DFT results

formula & symmetry & system & functional & result \\
\hline
MnCoB3(001) slab & Cmcm, #63 & MnCoB3 termination above MnCoB3 & DFT-r2SCAN & surface energy 2.77 J/m^2 \\
monoclinic lanthanum nickel manganite(010) slab & - & 2 O termination above La2NiMnO2, from the bulk band edges & r2SCAN+U & IP 5.97 eV \\
Na3AlP2(010) slab & Ibam, #72 & Na termination above P & DFT-r2SCAN & depth of empty surface states below the conduction band minimum 0.12 eV; direction-averaged surface stress (tensile positive) 0.7 N/m \\
AuAlTe2 & Ibam, #72 & substitutional Si on the Al site (SiAl) & DD-RSH-CAM & charge-state transition level (+/0) referenced to the VBM 1.35 eV; charge-state transition level (+/0) under the CBM 0.26 eV; charge-state transition level (0/-) referenced to the VBM 1.61 eV; charge-state transition level (0/-) under the CBM 0.00 eV \\